V8Au (I4/mmm), +2% biaxial strain in the (001) plane, other dimensions held; r²SCAN; wavenumber of the lowest-lying optical phonon at the Brillouin zone centre (negative if imaginary): 105.2 cm^-1